According to optB88-vdW, a Pt dopant on a Ti site (3-fold site) in Ti8C5 [R-3m, #166] (1 in every 16 substituted) has a density of states within about 0.4 eV of the Fermi level of 0.565 states/eV per atom. According to PBEsol, a neutral vacant Y site (20-fold site) in Y3Ir7Ni2 [C2/m, #12] (simulation box of 36 atoms) has a density of states within about 0.4 eV of the Fermi level of 0.902 states/eV per atom.